DFT results

r²SCAN gives the V_Al⁰ defect in Cu2Sb-type MnAlGe (Al-rich) a formation energy before geometry optimization of 1.61 eV and a change in net magnetisation of -0.1 Bohr magnetons. r²SCAN gives the V_Li⁰ defect in half-Heusler LiInSn (Li-rich) a formation energy before geometry optimization of 0.56 eV. r²SCAN gives a neutral O vacancy in GaRuO4 (P21/c) (site 4e at 0.16 0.19 0.35, O-rich) a formation energy before geometry optimization of 3.51 eV. r2SCAN+rVV10 gives the V_S⁰ defect in Sb₂S₃ (C2/m, monoclinic) (Wyckoff position 4i (0.15, 0, 0.17), S-rich limit) a formation energy before geometry optimization of 2.03 eV and a change in net magnetisation of 0.0 Bohr magnetons. r²SCAN predicts that a neutral Th vacancy in Th7Os3 (P63mc) (site 6c at 0.46 0.54 0.52, Th-rich) has a formation energy before geometry optimization of 2.90 eV and a change in net magnetisation of 0.0 Bohr magnetons. r²SCAN gives the V_Y⁰ defect in YCoGa (Pnma, orthorhombic) (Y-rich) a formation energy before geometry optimization of 3.46 eV and a change in net magnetisation of 0.9 Bohr magnetons. r²SCAN predicts that the V_Pd⁰ defect in Tm₂Pd₂In (P4/mbm, tetragonal) (Pd-rich) has a formation energy before geometry optimization of 1.86 eV and a change in net magnetisation with 4f moments omitted of 0.0 Bohr magnetons. r²SCAN gives the V_O⁰ defect in Al₂SiO₅ (Pnnm, orthorhombic) (4g position, fractional coordinates 0.1, 0.6, 0, O-rich chemical potential) a formation energy before geometry optimization of 6.89 eV and a change in net magnetisation of 0.0 Bohr magnetons. r²SCAN gives the V_Zr⁰ defect in Zr₅AlPb₂ (I4/mcm, tetragonal) (4b site (0, 0.5, 0.25), under Zr-rich conditions) a formation energy before geometry optimization of 1.95 eV and a change in net magnetisation of 4 Bohr magnetons. r2SCAN+rVV10 gives the V_Ba⁰ defect in BaLa₂Te₄ (Pnma, orthorhombic) (Ba-rich) a formation energy before geometry optimization of 6.33 eV and a change in net magnetisation of 0.0 Bohr magnetons. r2SCAN+rVV10 predicts that the V_O⁰ defect in dehydroxylated pyrophyllite (Al₂Si₄O₁₁) (under O-rich growth conditions, 1a site at x = 0, y = 0, z = 0) has a formation energy before geometry optimization of 6.69 eV and a change in net magnetisation of 0.0 Bohr magnetons. r²SCAN predicts that the V_Ti⁰ defect in MoSi2-type Ti₂Pd (I4/mmm, tetragonal) (Ti-rich) (remark: ends as Pd on Ti's site beside a vacancy of Pd) has a formation energy before geometry optimization of 2.91 eV. r²SCAN gives the V_Pd⁰ defect in hexagonal YPdAl (P-62m, hexagonal) (2d site at (1/3, 2/3, 0.5), Pd-rich limit) a formation energy before geometry optimization of 2.39 eV. r²SCAN gives the V_In⁰ defect in YMgIn (P-62m, hexagonal) (under In-rich growth conditions, 1a site at x = 0, y = 0, z = 0) a formation energy before geometry optimization of 2.59 eV. r²SCAN gives the V_As⁰ defect in NbAs (P-6m2, hexagonal) (As-rich) a formation energy before geometry optimization of 4.23 eV and a change in net magnetisation of 0.0 Bohr magnetons. r²SCAN predicts that the V_As⁰ defect in luzonite-type Ga₀.₇₅Al₀.₂₅As (As-rich) has a formation energy before geometry optimization of 4.35 eV and a change in net magnetisation of 1 Bohr magnetons. r²SCAN predicts that the V_B⁰ defect in Mg₂Rh₅AlB₂ (P4/mbm, tetragonal) (B-rich) has a formation energy before geometry optimization of 2.05 eV and a change in net magnetisation of 0.0 Bohr magnetons. r²SCAN gives the V_B⁰ defect in hexagonal Mg₃BN₃ (B-rich) a formation energy before geometry optimization of 8.14 eV and a change in net magnetisation of 1 Bohr magnetons. r2SCAN+rVV10 gives the V_Ba⁰ defect in Ba₅P₄ (Cmce, orthorhombic) (under Ba-rich growth conditions, 4a site at x = 0, y = 0, z = 0) a formation energy before geometry optimization of 3.99 eV and a change in net magnetisation of 0.0 Bohr magnetons. r2SCAN+rVV10 gives the V_In⁰ defect in ordered In₀.₈₇₅Al₀.₁₂₅Sb (F-43m, cubic) (under In-rich growth conditions, 4a site at x = 0, y = 0, z = 0) a formation energy before geometry optimization of 3.18 eV. r²SCAN gives the V_O⁰ defect in C-type Lu₂Si₂O₇ (Wyckoff 2c, x = 0, y = 0, z = 0.5, oxygen-rich) a formation energy before geometry optimization of 6.71 eV and a change in net magnetisation of 0.0 Bohr magnetons. r²SCAN gives a neutral Nb vacancy in Nb3Rh (Pm-3n) (Nb-rich) a formation energy before geometry optimization of 3.25 eV and a change in net magnetisation of 0.0 Bohr magnetons. r2SCAN+rVV10 gives the V_S⁰ defect in CdInAsS (R3m, rhombohedral) (S-rich) a formation energy before geometry optimization of 3.69 eV and a change in net magnetisation of 0.0 Bohr magnetons. r²SCAN predicts that the V_In⁰ defect in InTi₄N₃ (P6₃/mmc, hexagonal) (In-rich) has a formation energy before geometry optimization of 2.22 eV and a change in net magnetisation of 0.0 Bohr magnetons. r²SCAN predicts that the V_Ca⁰ defect in gamma-Ca₂SiO₄ (under Ca-rich growth conditions, 4a site at x = 0, y = 0, z = 0) has a formation energy before geometry optimization of 10.67 eV and a change in net magnetisation of 2 Bohr magnetons. r²SCAN predicts that a neutral Zn vacancy in Zn8Se7S (F-43m) (site 16e at 0.13 0.13 0.13, Zn-rich) has a formation energy before geometry optimization of 3.98 eV and a change in net magnetisation of 0.0 Bohr magnetons. r2SCAN+rVV10 predicts that a neutral B vacancy in B2S2O9 (C2) (B-rich) has a formation energy before geometry optimization of 11.25 eV and a change in net magnetisation of 1 Bohr magnetons. r²SCAN predicts that the V_Cu⁰ defect in eta-carbide-type Ti₄Cu₂O (Cu-rich) has a formation energy before geometry optimization of 1.85 eV and a change in net magnetisation of 0.2 Bohr magnetons. r2SCAN+rVV10 gives the V_Te⁰ defect in GeTe₂ (I-42d, tetragonal) (Te-rich) a formation energy before geometry optimization of 1.74 eV and a change in net magnetisation of 0.0 Bohr magnetons. r²SCAN predicts that a neutral Si vacancy in Nb5Si3 (I4/mcm) (site 8h at 0.37 0.87 0, Si-rich) has a formation energy before geometry optimization of 3.13 eV and a change in net magnetisation of 0.0 Bohr magnetons. r²SCAN predicts that the V_La⁰ defect in LaTa₇O₁₉ (P-6c2, hexagonal) (La-rich) has a formation energy before geometry optimization of 16.07 eV and a change in net magnetisation of 1 Bohr magnetons. r²SCAN gives the V_B⁰ defect in Mo₂BC (Cmcm, orthorhombic) (B-rich) a formation energy before geometry optimization of 1.12 eV and a change in net magnetisation of 0.0 Bohr magnetons.